Task: estimate the DFT-LDA result for La<sub>2</sub>ScInO<sub>6</sub> (space group P2<sub>1</sub>/c).
Answer: hole mass (harmonic mean over directions) 1.145 m_e

Task: estimate the DFT (PBE) result for a WC-type NbN(11-20) slab (7.3-Å-thick slab).
Answer: density of states within about 0.2 eV of the Fermi level 0.535 states/eV per atom